HfTa₂C₃ (hafnium tantalum carbide) (Cmcm, no. 63), (001) slab, 4.5 Å slab by GGA-PBEsol → surface energy 2.03 J/m²